Relaxed structures from a DFT study of Ga on Si's site next to Pt on Si's site in Si (Fd-3m)

They can include metastable forms and reference structures, such as a clean host or a free molecule. Learned potentials proposed many of the starting structures, and made any amorphous part.

A periodic cell (GaPtSi254, charge +1), relaxed in HSE06:
256
Lattice="-10.8781 10.8781 10.8781 10.8781 -10.8781 10.8781 10.8781 10.8781 -10.8781" pbc="T T T"
Si 10.876 10.876 -10.878
Si 10.882 8.162 -8.16
Si 8.158 10.879 -8.159
Si 9.527 6.808 -6.797
Si 6.801 9.521 -6.797
Si 5.442 5.442 -5.436
Si 10.878 5.444 -5.435
Si 8.159 8.16 -5.438
Si 5.442 10.878 -5.436
Si 4.084 4.1 -4.058
Si 9.521 4.081 -4.076
Si 6.802 6.803 -4.076
Si 12.244 6.804 -4.074
Si 4.08 9.521 -4.077
Si 9.521 9.522 -4.08
Si 6.802 12.243 -4.076
Si 5.441 2.722 -2.715
Si 10.878 2.718 -2.719
Si 8.159 5.44 -2.719
Si 13.598 5.426 -2.731
Si 2.72 5.45 -2.706
Si 5.439 8.16 -2.718
Si 10.871 8.165 -2.714
Si 2.718 10.879 -2.72
Si 8.16 10.873 -2.717
Si 5.436 13.599 -2.721
Si 2.72 16.315 -2.717
Si 4.08 1.361 -1.358
Si 9.519 1.36 -1.359
Si 20.395 1.359 -1.357
Si 1.36 4.08 -1.357
Si 6.802 4.081 -1.356
Si 12.238 4.076 -1.361
Si 4.081 6.808 -1.351
Si 9.522 6.799 -1.355
Si 14.962 6.777 -1.38
Si 6.798 9.522 -1.356
Si 4.077 12.239 -1.361
Si 1.359 14.956 -1.359
Si 1.358 20.395 -1.358
Si 5.439 -0.001 0
Si 10.879 0.001 0.001
Si 16.313 0.002 0.004
Si 2.721 2.721 0
Si 8.159 2.718 0.001
Si 13.599 2.719 -0.001
Si 0 5.438 0.001
Si 5.443 5.444 0
Si 10.879 5.435 0.001
Si 16.319 5.435 -0.002
Si 13.603 8.126 -0.02
Si 2.717 8.162 0.004
Si 8.163 8.165 -0.007
Si 0 10.876 -0.001
Si 5.434 10.879 0
Si 2.718 13.596 0.001
Si 8.146 13.599 -0.001
Si 0.001 16.316 0.001
Si 9.517 -1.358 1.358
Si 14.956 -1.358 1.363
Si 20.393 -1.362 1.361
Si 1.361 1.358 1.359
Si 6.798 1.359 1.359
Si 12.239 1.36 1.361
Si 17.676 1.36 1.361
Si -1.359 4.078 1.359
Si 4.081 4.082 1.361
Si 9.517 4.076 1.361
Si 14.958 4.078 1.359
Si 1.359 6.799 1.361
Si 6.803 6.804 1.366
Si 12.238 6.792 1.361
Si -1.359 9.517 1.359
Si 4.077 9.519 1.363
Si 9.524 9.52 1.387
Si 1.359 12.236 1.361
Si 6.791 12.238 1.36
Si -1.357 14.958 1.361
Si 4.077 14.958 1.358
Si 1.36 17.677 1.359
Si 10.878 -2.715 2.719
Si 16.317 -2.717 2.721
Si 2.721 -0.003 2.718
Si 8.158 0.001 2.719
Si 13.6 0.002 2.722
Si 0.001 2.718 2.719
Si 5.435 2.715 2.718
Si 10.876 2.719 2.722
Si 16.317 2.72 2.72
Si -2.718 5.437 2.72
Si 2.719 5.439 2.719
Si 8.147 5.426 2.72
Si 13.597 5.435 2.72
Si 10.857 8.126 2.725
Si -0.001 8.158 2.72
Si 5.435 8.158 2.721
Si -2.716 10.878 2.72
Si 2.717 10.876 2.722
Si 8.145 10.877 2.721
Si 0 13.599 2.722
Si 5.434 13.597 2.719
Si -2.707 16.328 2.72
Si 2.718 16.317 2.719
Si 14.963 -4.073 4.085
Si 1.362 -1.359 4.077
Si 6.801 -1.361 4.077
Si 12.24 -1.358 4.078
Si -1.361 1.361 4.077
Si 4.078 1.357 4.077
Si 9.515 1.359 4.082
Si 14.96 1.362 4.083
Si 1.358 4.08 4.077
Si 6.789 4.071 4.081
Si 12.236 4.078 4.081
Si -1.364 6.802 4.078
Si 4.076 6.796 4.081
Si 9.497 6.777 4.084
Si 1.357 9.515 4.082
Si 6.792 9.513 4.085
Si 12.152 9.485 4.113
Si -1.359 12.239 4.081
Si 4.077 12.235 4.078
Si 9.523 12.21 4.078
Si -4.058 14.978 4.084
Si 1.36 14.96 4.082
Si 6.798 14.954 4.075
Si 2.72 -2.72 5.436
Si 8.159 -2.72 5.437
Si 13.598 -2.717 5.44
Si 0 0.001 5.434
Si 5.439 -0.001 5.436
Si 10.882 0.002 5.435
Si -2.722 2.721 5.436
Si 2.718 2.719 5.434
Si 8.153 2.72 5.443
Si 13.598 2.72 5.44
Si -0.002 5.441 5.436
Si 5.437 5.438 5.44
Si 10.875 5.435 5.441
Si -2.726 8.163 5.435
Si 2.719 8.155 5.443
Si 8.155 8.155 5.442
Si 13.589 8.158 5.44
Si -5.439 10.886 5.44
Si -0.001 10.878 5.44
Si 5.436 10.877 5.44
Si -2.716 13.6 5.441
Si 2.717 13.593 5.435
Si 10.857 10.872 5.471
Si 6.802 -4.083 6.795
Si 12.244 -4.084 6.794
Si 4.085 -1.366 6.792
Si 9.527 -1.362 6.789
Si 1.359 1.36 6.792
Si 6.793 1.353 6.804
Si 12.238 1.36 6.799
Si -1.365 4.084 6.794
Si 4.075 4.076 6.798
Si 9.516 4.076 6.802
Si 14.956 4.083 6.796
Si -4.084 6.803 6.795
Si 1.354 6.795 6.803
Si 6.794 6.795 6.802
Si 12.232 6.794 6.804
Si -1.364 9.519 6.796
Si 4.076 9.517 6.801
Si 9.497 9.513 6.82
Si -4.075 12.243 6.804
Si 1.359 12.237 6.799
Si 6.803 12.231 6.794
Si 4.081 14.949 6.789
Si 2.72 -0.001 8.145
Si 8.171 -0.001 8.147
Si -0.002 2.72 8.146
Si 10.879 -8.16 8.163
Si 8.159 -5.44 8.157
Si 5.442 -2.723 8.155
Si 10.878 -2.724 8.153
Si 5.432 2.726 8.164
Si 10.879 2.719 8.159
Si -2.723 5.442 8.156
Si 2.724 5.437 8.161
Si 8.157 5.438 8.16
Si -5.444 8.163 8.153
Si -0.002 8.161 8.157
Si 5.436 8.158 8.16
Si 10.875 8.156 8.163
Si -8.159 10.878 8.162
Si -2.718 10.877 8.161
Si 2.719 10.879 8.158
Si 8.147 10.877 8.172
Si 5.443 13.598 8.153
Si 6.802 -6.803 9.516
Si 9.521 -4.083 9.516
Si 1.387 -1.358 9.524
Si 6.82 -1.365 9.498
Si 12.238 -1.362 9.515
Si 4.077 1.332 9.524
Si -1.359 1.38 9.52
Si 9.521 1.359 9.517
Si -4.085 4.084 9.513
Si 1.339 4.078 9.52
Si 6.798 4.075 9.523
Si -6.8 6.802 9.515
Si -1.365 6.804 9.513
Si 4.074 6.799 9.522
Si 9.516 6.795 9.522
Si -4.083 9.519 9.515
Si 1.358 9.52 9.517
Si 6.789 9.516 9.527
Si 4.081 12.237 9.516
Si 8.159 -8.16 10.88
Si 8.162 -2.722 10.876
Si -0.002 0.009 10.877
Si 5.471 -0.006 10.858
Si 2.711 2.721 10.877
Si 8.162 2.718 10.88
Si -5.442 5.441 10.876
Si 5.432 5.434 10.871
Si -0.002 5.451 10.877
Si -8.159 8.158 10.878
Si -2.722 8.161 10.876
Si 2.718 8.163 10.878
Si 8.153 8.154 10.878
Si 6.803 -4.084 12.233
Si 4.112 -1.394 12.152
Pt 1.365 1.354 12.244
Si 6.805 1.359 12.239
Si -1.359 4.078 12.218
Si -4.076 6.795 12.232
Si 1.359 6.806 12.238
Si 6.793 6.794 12.244
Si -6.796 9.515 12.236
Si 4.077 4.073 12.265
Si 5.439 -2.72 13.589
Si -0.002 2.721 13.59
Si 5.471 2.74 13.604
Si -2.718 5.437 13.603
Si 2.72 5.452 13.599
Si -5.436 8.155 13.598
Ga 2.81 -0.091 13.688
Si 6.795 -6.795 14.956
Si 4.072 -4.072 14.951
Si 6.791 -1.353 14.951
Si 4.112 1.446 14.991
Si 1.387 4.073 14.956
Si -6.798 6.796 14.955
Si -1.357 6.799 14.953
Si 5.435 -5.433 16.313
Si -2.715 2.726 16.311
Si 2.725 2.74 16.349
Si -5.439 5.438 16.315
Si -0.007 5.434 16.311
Si 4.072 -1.353 17.67
Si 1.36 1.359 17.684
Si -1.356 4.075 17.677

A periodic cell (GaPtSi254, net moment 1 μB), relaxed in HSE06:
256
Lattice="-10.8781 10.8781 10.8781 10.8781 -10.8781 10.8781 10.8781 10.8781 -10.8781" pbc="T T T"
Si 9.52 9.516 -9.518
Si 8.162 10.878 -8.157
Si 14.953 6.798 -6.797
Si 6.802 9.521 -6.797
Si 12.237 9.517 -6.799
Si 10.876 5.436 -5.436
Si 8.16 8.159 -5.441
Si 13.595 8.157 -5.438
Si 5.474 10.907 -5.429
Si 9.515 4.078 -4.075
Si 14.952 4.076 -4.076
Si 6.786 6.806 -4.088
Si 12.235 6.797 -4.078
Si 9.519 9.518 -4.08
Si 4.102 9.591 -4.071
Si 6.825 12.26 -4.074
Si 4.086 14.968 -4.073
Si 5.433 2.729 -2.726
Si 10.875 2.717 -2.712
Si 16.314 2.718 -2.718
Si 8.149 5.444 -2.726
Si 13.596 5.439 -2.717
Si 5.434 8.177 -2.73
Si 10.877 8.158 -2.719
Si 2.731 10.897 -2.703
Si 8.165 10.88 -2.717
Si 5.443 13.602 -2.717
Si 2.719 16.321 -2.719
Si 4.078 1.365 -1.363
Si 14.956 1.36 -1.356
Si 20.397 1.355 -1.357
Si 1.358 4.077 -1.36
Si 6.796 4.082 -1.363
Si 12.235 4.08 -1.356
Si 17.674 4.078 -1.357
Si 4.071 6.807 -1.379
Si 9.513 6.8 -1.363
Si 6.801 9.519 -1.36
Si 9.523 1.354 -1.343
Si 4.08 12.255 -1.345
Si 0.001 -0.002 0.002
Si 5.436 0.003 -0.002
Si 10.886 -0.008 0.023
Si 16.313 0.007 0.009
Si 2.718 2.719 0.001
Si 8.156 2.722 0.001
Si 13.603 2.724 0.003
Si 0 5.439 -0.001
Si 5.432 5.446 -0.012
Si 10.875 5.442 -0.002
Si 2.719 8.159 -0.006
Si 8.159 8.16 0.001
Si 5.439 10.878 -0.001
Si 2.718 13.606 0.008
Si 8.157 13.594 -0.001
Si 5.434 16.317 0
Si 4.077 -1.358 1.36
Si 9.515 -1.37 1.375
Si 14.954 -1.356 1.386
Si 1.36 1.36 1.361
Si 6.795 1.362 1.359
Si 12.247 1.363 1.375
Si 17.684 1.363 1.362
Si -1.357 4.081 1.361
Si 4.079 4.084 1.355
Si 9.516 4.083 1.359
Si 14.961 4.087 1.361
Si 1.361 6.8 1.357
Si 6.794 6.799 1.355
Si 12.235 6.801 1.36
Si -1.359 9.52 1.358
Si 4.077 9.517 1.357
Si 9.518 9.518 1.361
Si 1.358 12.236 1.358
Si 6.796 12.235 1.361
Si 4.075 14.962 1.366
Si 1.359 17.672 1.356
Si 5.433 -2.721 2.719
Si 2.718 0.001 2.721
Si 8.15 -0.005 2.716
Si 0.002 2.721 2.721
Si 5.437 2.722 2.717
Si 10.883 2.728 2.716
Si 16.354 2.757 2.712
Si 2.72 5.441 2.718
Si 8.156 5.441 2.717
Si 13.598 5.444 2.719
Si -2.705 5.455 2.719
Si 0.004 8.163 2.717
Si 5.437 8.158 2.718
Si 10.877 8.159 2.721
Si -2.717 10.878 2.719
Si 2.715 10.873 2.717
Si 8.156 10.875 2.72
Si -0.001 13.595 2.719
Si 5.423 13.583 2.719
Si -2.718 16.314 2.716
Si 2.716 16.318 2.724
Si -0.001 19.032 2.719
Si 13.659 0.08 2.767
Pt 12.215 -1.337 3.942
Si 6.793 -1.363 4.079
Si 9.535 1.343 4.059
Si -1.356 1.363 4.08
Si 4.078 1.363 4.079
Si 15.022 1.418 4.1
Si -4.055 4.104 4.085
Si 1.362 4.083 4.08
Si 6.806 4.072 4.076
Si 12.241 4.085 4.079
Si -1.35 6.809 4.082
Si 4.082 6.795 4.079
Si 9.515 6.8 4.079
Si -4.077 9.521 4.081
Si 1.361 9.517 4.081
Si 6.795 9.516 4.08
Si -1.36 12.238 4.081
Si 4.068 12.228 4.082
Si 9.515 12.234 4.08
Si 6.774 14.933 4.085
Si 1.357 14.955 4.081
Si -1.36 17.673 4.079
Si 8.142 -2.732 5.439
Si 0 0.001 5.44
Si 5.436 0 5.436
Si 10.92 -0.042 5.386
Si -2.701 2.736 5.441
Si 2.719 2.723 5.441
Si 8.171 2.707 5.436
Si 13.61 2.735 5.439
Si -5.434 5.447 5.44
Si 0.008 5.447 5.441
Si 5.444 5.434 5.44
Si 10.878 5.442 5.436
Si -2.716 8.163 5.442
Si 2.722 8.156 5.441
Si 8.155 8.158 5.441
Si -5.436 10.88 5.442
Si 0 10.878 5.442
Si 5.431 10.87 5.441
Si -2.721 13.599 5.44
Si 2.715 13.594 5.442
Si 8.142 13.579 5.441
Si 5.431 16.312 5.44
Ga 13.618 -2.74 5.474
Si 14.95 -6.787 6.79
Si 6.788 -4.086 6.805
Si 12.165 -4.102 6.808
Si 4.077 -1.361 6.796
Si 9.539 -1.386 6.771
Si 12.263 1.339 6.771
Si 1.36 1.362 6.8
Si 6.803 1.355 6.792
Si -1.348 4.09 6.802
Si 4.08 4.081 6.803
Si 9.523 4.075 6.792
Si -4.076 6.804 6.802
Si 1.364 6.802 6.805
Si 6.797 6.797 6.803
Si 12.239 6.801 6.796
Si -6.797 9.521 6.8
Si -1.359 9.521 6.804
Si 4.076 9.514 6.805
Si 9.516 9.518 6.8
Si -4.079 12.241 6.803
Si 1.356 12.237 6.804
Si 6.788 12.226 6.802
Si 13.579 -5.435 8.148
Si 8.174 -0.004 8.136
Si 10.882 2.704 8.136
Si 8.154 -5.443 8.161
Si 5.434 -2.72 8.159
Si 10.859 -2.732 8.175
Si 2.718 -0.004 8.155
Si 0.002 2.724 8.164
Si 5.443 2.717 8.155
Si -2.718 5.441 8.161
Si 2.721 5.443 8.167
Si 8.161 5.435 8.155
Si -5.439 8.16 8.161
Si 0.001 8.161 8.165
Si 5.435 8.157 8.167
Si 10.881 8.16 8.155
Si -8.159 10.879 8.159
Si -2.717 10.881 8.166
Si 2.717 10.877 8.165
Si 8.154 10.876 8.163
Si 4.076 -4.078 9.52
Si 9.501 -4.081 9.533
Si 1.359 -1.36 9.518
Si 6.808 -1.363 9.506
Si 12.239 -1.361 9.509
Si -1.356 1.359 9.521
Si 4.082 1.352 9.509
Si 9.525 1.353 9.506
Si -4.078 4.082 9.521
Si 1.362 4.083 9.526
Si 6.8 4.078 9.516
Si 12.24 4.07 9.506
Si -6.801 6.801 9.52
Si -1.36 6.8 9.522
Si 4.074 6.804 9.535
Si 9.525 6.796 9.509
Si -9.518 9.519 9.518
Si -4.08 9.52 9.522
Si 1.359 9.519 9.529
Si 6.795 9.516 9.526
Si 8.162 -8.157 10.877
Si 5.439 -5.434 10.878
Si 2.718 -2.718 10.879
Si 8.15 -2.718 10.886
Si 0.001 -0.001 10.881
Si 5.446 -0.001 10.869
Si 10.881 -0.003 10.872
Si 2.721 2.708 10.868
Si 8.163 2.715 10.87
Si -0.007 5.443 10.888
Si 5.441 5.437 10.879
Si 10.878 5.431 10.869
Si -8.16 8.16 10.879
Si -2.724 8.153 10.881
Si 2.711 8.167 10.902
Si 8.17 8.156 10.868
Si 6.794 -4.075 12.244
Si 4.084 -1.359 12.234
Si 1.361 1.358 12.238
Si 6.803 1.358 12.234
Si -1.364 4.072 12.24
Si 4.079 4.062 12.223
Si 9.52 4.075 12.234
Si -4.087 6.795 12.239
Si 6.816 6.799 12.223
Si 1.356 6.802 12.264
Si 5.438 -2.716 13.602
Si 2.724 0 13.597
Si 0 2.716 13.599
Si 5.442 2.718 13.594
Si -2.757 5.402 13.591
Si 2.721 5.415 13.579
Si -0.08 8.097 13.645
Si 5.463 8.157 13.579
Si 4.088 6.79 14.881
Si 4.079 -4.076 14.959
Si 1.361 -1.359 14.957
Si 4.083 1.36 14.958
Si 1.357 4.076 14.959
Si 6.796 4.081 14.956
Si -1.418 6.734 14.978
Si 2.721 -2.717 16.318
Si -0.001 0 16.318
Si 2.719 2.718 16.316
Si -0.03 5.403 16.327
Si 5.425 5.452 16.3
Si 1.359 1.359 17.677
Si -1.382 4.052 17.683
Si -0.002 2.713 19.04

A periodic cell (GaPtSi254, charge -1, net moment 2 μB), relaxed in HSE06:
256
Lattice="-10.8781 10.8781 10.8781 10.8781 -10.8781 10.8781 10.8781 10.8781 -10.8781" pbc="T T T"
Si 9.519 9.52 -9.519
Si 10.883 8.165 -8.159
Si 9.525 6.807 -6.799
Si 5.44 5.439 -5.438
Si 10.88 5.44 -5.439
Si 8.151 8.16 -5.446
Si 5.438 16.303 -5.424
Si 9.52 4.08 -4.079
Si 14.956 4.082 -4.076
Si 6.797 6.8 -4.079
Si 12.236 6.799 -4.078
Si 9.506 9.519 -4.09
Si 6.79 12.237 -4.086
Si 4.078 14.946 -4.067
Si 5.44 2.72 -2.719
Si 10.88 2.719 -2.718
Si 16.321 2.724 -2.719
Si 2.72 5.437 -2.721
Si 8.157 5.439 -2.719
Si 13.598 5.445 -2.714
Si 5.438 8.159 -2.718
Si 10.863 8.159 -2.733
Si 2.717 10.876 -2.719
Si 8.146 10.879 -2.732
Si 5.437 13.59 -2.712
Si 2.719 16.305 -2.707
Si 9.525 1.359 -1.351
Si 14.959 1.363 -1.36
Si 6.797 4.079 -1.358
Si 12.236 4.08 -1.359
Si 4.077 6.798 -1.36
Si 9.517 6.797 -1.361
Si 6.799 9.517 -1.36
Si 12.216 9.515 -1.372
Si 4.078 12.232 -1.354
Si 9.501 12.237 -1.375
Si 1.36 14.95 -1.351
Si 10.883 0 0.006
Si 16.317 0.002 0
Si 2.717 2.72 -0.003
Si 8.151 2.712 0.001
Si 13.599 2.723 0.001
Si 5.438 5.44 0.001
Si 10.863 5.425 0.001
Si 2.717 8.158 0
Si 8.161 8.16 0.001
Si 13.545 8.169 0.011
Si 5.441 10.876 0.003
Si 10.86 10.885 -0.026
Si 2.719 13.592 0.006
Si 0.007 16.324 0.001
Si 4.079 -1.36 1.361
Si 9.519 -1.361 1.362
Si 14.957 -1.359 1.36
Si 1.358 1.361 1.359
Si 6.793 1.354 1.361
Si 12.24 1.362 1.362
Si 17.677 1.363 1.358
Si 4.077 4.079 1.359
Si 9.506 4.068 1.36
Si 14.955 4.086 1.362
Si 1.356 6.798 1.358
Si 6.799 6.799 1.359
Si 12.216 6.786 1.357
Si 4.078 9.518 1.36
Si 9.525 9.517 1.359
Si 1.357 12.235 1.362
Si 6.801 12.237 1.362
Si -1.349 14.969 1.36
Si 4.08 14.957 1.362
Si 1.365 17.682 1.361
Si 5.439 -2.72 2.721
Si 10.877 -2.722 2.722
Si 2.718 0.001 2.72
Si 8.157 -0.002 2.721
Si 13.597 0 2.72
Si 19.036 0.002 2.718
Si -0.002 2.721 2.718
Si 5.432 2.714 2.72
Si 10.878 2.72 2.721
Si 16.316 2.723 2.718
Si 2.717 5.44 2.718
Si 8.146 5.427 2.72
Si 13.597 5.448 2.72
Si 10.86 8.133 2.726
Si -0.004 8.159 2.718
Si 5.441 8.162 2.718
Si 2.719 10.879 2.72
Si 8.164 10.876 2.717
Si -0.001 13.597 2.721
Si 5.442 13.598 2.722
Si -2.708 16.329 2.72
Si 2.721 16.318 2.721
Si 4.081 -4.08 4.083
Si 9.52 -4.085 4.083
Si 1.362 -1.358 4.082
Si 6.799 -1.362 4.083
Si 12.237 -1.361 4.08
Si 17.671 -1.359 4.074
Si -1.36 1.36 4.079
Si 4.077 1.357 4.082
Si 9.519 1.359 4.079
Si 14.955 1.362 4.077
Si -4.08 4.08 4.081
Si 1.359 4.079 4.079
Si 6.79 4.072 4.079
Si 12.239 4.084 4.078
Si -1.361 6.799 4.081
Si 4.078 6.804 4.074
Si 9.501 6.783 4.079
Si 14.96 6.786 4.101
Si -4.067 9.515 4.101
Si 1.357 9.52 4.077
Si 6.801 9.52 4.079
Si 12.241 9.452 4.076
Si -1.365 12.236 4.078
Si 4.08 12.239 4.081
Si -4.064 14.974 4.079
Si 1.36 14.957 4.079
Si 5.443 -5.439 5.444
Si 2.721 -2.719 5.443
Si 8.158 -2.724 5.444
Si 13.595 -2.723 5.44
Si 0 0.001 5.44
Si 5.438 -0.002 5.443
Si 10.876 -0.002 5.441
Si 16.311 0 5.434
Si -2.721 2.719 5.437
Si 2.718 2.719 5.44
Si 8.157 2.718 5.439
Si 13.596 2.72 5.439
Si 0 5.44 5.437
Si 5.437 5.446 5.432
Si 10.876 5.438 5.441
Si 2.719 8.165 5.434
Si 8.158 8.157 5.44
Si -0.001 10.879 5.439
Si 5.442 10.88 5.44
Si 10.896 10.851 5.421
Si -2.719 13.599 5.441
Si 2.721 13.599 5.441
Si 13.591 8.133 5.457
Si -2.706 8.159 5.454
Si -5.413 10.885 5.457
Si 6.792 -4.073 6.811
Si 12.234 -4.085 6.797
Si 4.077 -1.358 6.806
Si 9.515 -1.359 6.802
Si 14.955 -1.361 6.798
Si 1.361 1.358 6.803
Si 6.798 1.361 6.8
Si 12.238 1.359 6.798
Si -1.361 4.08 6.797
Si 4.078 4.091 6.788
Si 9.518 4.078 6.799
Si -4.078 6.797 6.8
Si 1.36 6.807 6.792
Si 6.797 6.801 6.799
Si 12.238 6.783 6.816
Si -1.349 9.519 6.811
Si 4.08 9.52 6.798
Si 9.522 9.52 6.795
Si -4.064 12.237 6.816
Si 1.36 12.238 6.798
Si 6.804 12.241 6.797
Si 5.438 2.734 8.145
Si 2.719 5.451 8.147
Si 8.157 -5.438 8.159
Si 5.431 -2.712 8.176
Si 10.873 -2.724 8.159
Si 2.719 0 8.168
Si 8.153 0 8.164
Si -0.002 2.721 8.157
Si 10.878 2.718 8.16
Si -2.72 5.439 8.16
Si 8.158 5.441 8.159
Si -5.441 8.16 8.156
Si 0.007 8.16 8.166
Si 5.438 8.159 8.16
Si 10.877 8.157 8.159
Si -2.708 10.879 8.171
Si 2.721 10.88 8.159
Si 8.16 10.877 8.157
Si 9.52 -9.515 9.513
Si 6.792 -6.787 9.525
Si 12.234 -6.801 9.513
Si 4.059 -4.06 9.538
Si 9.506 -4.073 9.525
Si 12.234 -1.362 9.518
Si 6.779 -1.34 9.538
Si 4.082 1.382 9.506
Si 9.517 1.361 9.519
Si -4.081 4.079 9.52
Si 1.36 4.096 9.503
Si 6.8 4.081 9.517
Si -6.798 6.799 9.518
Si -1.36 6.8 9.52
Si 4.08 6.799 9.519
Si 9.518 6.801 9.52
Si -4.08 9.517 9.518
Si 1.365 9.519 9.524
Si 6.799 9.52 9.518
Si -6.801 12.237 9.516
Si 10.877 -10.876 10.875
Si 8.158 -8.154 10.874
Si 5.431 -5.421 10.886
Si 10.873 -5.439 10.874
Si 8.141 -2.712 10.886
Si 10.874 -0.002 10.879
Si 5.428 0.052 10.889
Si -2.72 2.72 10.877
Si 2.712 2.738 10.852
Si 8.172 2.734 10.879
Si -5.44 5.44 10.879
Si -0.001 5.439 10.877
Si 5.437 5.436 10.88
Si -8.157 8.162 10.876
Si -2.721 8.159 10.879
Si 2.721 8.157 10.881
Si 8.157 8.159 10.879
Si -5.442 10.876 10.876
Pt 4.182 -1.462 12.135
Si 9.515 -6.796 12.239
Si 9.511 -1.358 12.24
Si 1.363 1.356 12.171
Si 6.811 1.382 12.235
Si -1.356 4.076 12.24
Si 4.08 4.072 12.237
Si -4.079 6.798 12.24
Si 1.36 6.796 12.24
Si 6.798 6.799 12.237
Si 6.779 -4.06 12.258
Si 8.153 -5.434 13.598
Si 5.428 -2.709 13.65
Ga 2.741 -0.022 13.576
Si 8.149 0 13.598
Si 0.018 2.701 13.571
Si 5.465 2.738 13.604
Si -2.718 5.437 13.597
Si 2.721 5.433 13.596
Si 5.436 8.157 13.596
Si -1.339 1.35 14.948
Si 1.369 4.058 14.948
Si 4.146 1.356 14.954
Si -4.074 4.078 14.961
Si 4.077 6.796 14.957
Si -2.706 2.711 16.309
Si 2.746 2.701 16.299
Si 0.008 5.425 16.309
Si 4.08 -1.361 17.67
Si 1.369 1.35 17.656
Si -1.359 4.078 17.676
Si 4.077 4.075 17.673
Si 2.721 -0.002 19.031
Si 0.008 2.711 19.023
Si 1.36 -1.358 20.394
